## tetragonal Cs₂GeClBr₅ in I4mm
LDA results
remark: doubtful: it includes the strain energy of another functional's geometry
formation energy: -1.46 eV per atom

## Na2ZnSiSe4 in I-4, at 6 GPa
AM05 results
mean electron effective mass: 0.21 electron masses

## monoclinic Y₇In₂Se₃ in C2/m, +3% biaxial strain in the (001) plane, other dimensions held
r2SCAN results
density of states within about 0.4 eV of the Fermi level: 0.788 states/eV per atom
energy relative to the unstrained cell: 18.72 meV/atom
mean in-plane stress, positive in tension: 3.484 GPa

## tetragonal ordered W₀.₇₅Mo₀.₂₅O₃ in I4mm, +1.2% uniaxial strain along [100]
GW (G₀W₀@r2SCAN) results
onset of strong absorption (10 per μm): 2.238 eV
reflectance at 589 nm: 26.03 %
refractive index at 589 nm: 3.068
refractive index at 193 nm: 1.233
extinction coefficient at 193 nm: 1.170

## tetragonal AgAlPbSe₄ in I-4
HSE06 results
density: 5.467 g/cm³
mean distance to the nearest neighbour: 2.472 Å
lattice constant a: 6.060 Å
lattice constant c: 10.88 Å
mean distance from the Pb site to its 4 nearest neighbours: 2.644 Å

## monoclinic ordered Ga₀.₁₂₅Al₀.₈₇₅Sb₀.₂₅As₀.₇₅ in Pm
PET-OMAD-S (machine-learned potential) results
remark: without LO-TO splitting
highest zone-center phonon frequency: 367 cm⁻¹

## In2BiTe in P4/mmm, on the lattice of In2BiSe
optB86b-vdW results
density of states within about 0.2 eV of the Fermi level: 0.356 states/eV per atom
mean Fermi velocity: 9.937 10⁵ m/s

## cubic V₃Zn in Pm-3m, on the lattice of V3Ag
PBEsol results
computed band gap: 0.00 eV

## triclinic Ge₂₀H₄₆N₂O₂Zn₂ in P-1
rVV10 results
computed band gap: 2.51 eV

## rhombohedral Ti₃NiS₆ in R-3, +3% uniaxial strain along [1-100]
PBEsol+DMFT results
largest lasting moment of a d shell in the paramagnet: 0.315 μB
largest instantaneous moment of a d shell: 1.498 μB
mass enhancement of the quasiparticles: 1.470

## monoclinic C₁₄H₈S₂ in P2₁/c, at 8 GPa
SCC-DFTB+LJ (tight binding) results
mean electron effective mass: 2.26 electron masses

## Mg2ZnCdSeTe3 in Pm
MACE-MPA-0 (machine-learned potential) results
remark: without LO-TO splitting
highest zone-center phonon frequency: 247 cm⁻¹

## tetragonal Ti₃In in I4/mmm
MS-PBEl results
remark: doubtful: it includes the strain energy of another functional's geometry
formation energy: -0.19 eV per atom

## KTaO3 in Pm-3m
mTASK results
remark: doubtful
hole mass (harmonic mean over directions): 1.499 m_e

## Fe5Ni6Sn in C2/m
PBEsol results
formation energy: -0.04 eV per atom

## BiNbO4 in Cmc21, +1% uniaxial strain along [100]
HSE06 results
longest distance from Bi to its first shell of neighbours: 2.786 Å
mean transverse strain: -0.442 %